Computed values

formula & symmetry & case & method & remark & result \\
\hline
Ba2LaRuO6 & P-1, no. 2 & +1% (100) biaxial strain, out-of-plane dimension fixed & HSE06 hybrid DFT & not the ground state & frequency of the lowest Γ-point optical mode (negative values denote imaginary frequencies) 49.83 cm⁻¹ \\
YZr$_{2}$Ni$_{2}$ & I4/mmm, #139 & - & HSE06 hybrid DFT & - & mean atomic volume 20.0 Å^3/atom \\